Q: What does PBEsol give for the band of the bend of OH bonded to Hf and Si (one mode per cell) at the reacting site after the step Si-O-H* + HfCl4 → Si-O-HfCl3* + HCl (earlier: SiCl4 binds at O-H and loses Cl as HCl, then H2O replaces the grafted group's Cl with OH, releasing HCl (three times)) on hydroxylated α-cristobalite SiO2(101) (single silanols, 4.9 OH/nm²) (1.6 nm² cell) (remark: such values missed their lab check in r2SCAN+rVV10; the product may have lower forms)?
A: The harmonic wavenumber is 1024 cm-1.